Compound	Functional	Remark	Result
iron diarsenide (101) with a ruthenium diphosphide (101) overlayer, coincidence cell 2	r2SCAN+rVV10	-	work of separation 3.49 J/m²; shortest distance across 2.30 Å; interface dipole 0.294 eV
ScAl3N4(010) [wurtzite (11-20)] with a SrHg(111) overlayer	r2SCAN+rVV10	this method failed a lab check: work of separation	work of separation 1.16 J/m²